DFT results

HSE03 run on MgY2Cu2 in P4/mbm finished: density of states within about 0.2 eV of the Fermi level = 0.963 states/eV per atom